Calculated properties

| crystal | system | method | remark | result |
|---|---|---|---|---|
| AlH(CH<sub>3</sub>)<sub>2</sub>F* ⟶ AlH(CH<sub>3</sub>)<sub>2</sub>* + F* at the Al-terminated (110) facet of γ-phase TiAl | - | harmonic transition-state theory on rev-vdW-DF2 | this method missed its lab check on barriers | log10 of the forward rate constant in s⁻¹ (200 °C) 6.3; log10 of the forward rate constant in s⁻¹ (300 °C) 7.3; log10 of the forward rate constant in s⁻¹ (400 °C) 7.9; log10 of the backward rate constant in s⁻¹ (300 °C, per site at unit coverages) 10.0 |
| C<sub>2</sub>H<sub>2</sub>(ads) → 2 CH(ads) on Al<sub>3</sub>Ta(110) with Al termination | - | rev-vdW-DF2 | - | C-C distance in the transition state (breaking bond) 2.04 Å; magnitude of the transition state's imaginary frequency (rigid slab) 401 cm-1; net Bader charge on the adsorbate in the transition state -3.01 e; zero-point correction to the forward barrier -0.12 eV |
| initially clean monoclinic HfO<sub>2</sub>(-111) with 0.8 O per nm² each replaced by 2 F | reaction O(surface) + F2(g) → 2 F(surface) + 1/2 O2(g), in-plane supercell area: 1.31 nm2 | rev-vdW-DF2//r²SCAN+rVV10 | not checked against measurements | mean reaction energy (from zero up to this coverage) -5.37 eV |
| gas-phase reaction BiH2(OtBu) → BiH + tBuOH | - | PBE0-D3(BJ) | not checked against measurements; spin-orbit coupling is treated only roughly | reaction enthalpy at 298 K -4.2 kJ/mol; reaction entropy at 298 K and 1 bar 137 J/(mol K) |
| amorphous InGaZnO<sub>4</sub> generated with a cooling rate of 3 K/ps | Zn atom (bonded to 5 O; 3.35 Å from the defect) at an O vacancy holding one H (charge -1; as H on metal; the missing O was bonded to 2 In and 1 Ga; nearest metals Ga at 1.7 Å, In at 1.8 Å, In at 2.2 Å, Ga at 3.3 Å and Zn at 3.5 Å) | DFT-r2SCAN | such values missed their lab check; a learned potential made the glass; it may ionize in a larger cell; metals trap two of the electrons, and in HSE06 such forms are almost never as stable as charge +1 | quadrupole coupling C_Q of ⁶⁷Zn -18.5 MHz; field-gradient asymmetry η 0.84 |
| N_O defect in a-In-Ga-Zn-O with a cation ratio of In:Ga:Zn = 3:2:1 | averaged across sites | DFT-HSE06 | a learned potential made the glass; not checked against measurements, and a related check on crystals missed; a single hole may be bound too weakly | effective correlation energy U 0.03 eV |
| NH3 adsorbed on bare NiO(100) | coverage 0.73 per nm², intact | r²SCAN+rVV10 | not checked against measurements; no Hubbard U | adsorption energy (negative if bound) -1.04 eV |
| Ta4/MoS<sub>2</sub> monolayer, freestanding, with 1 in 16 top S atoms vacant | lowest-energy structure found, unreacted with the surface | rev-vdW-DF2 | the same calculation in r2SCAN+rVV10 missed its lab check; each separated part has a vacancy of its own; rests on an intact structure that is metastable against reacting with the surface; the flat form isn't level | binding energy per atom against isolated adatoms (positive if bound) -0.18 eV; energy to detach one atom as an isolated adatom 0.27 eV; energy to split into adsorbed clusters of 2 and 2 atoms 0.92 eV |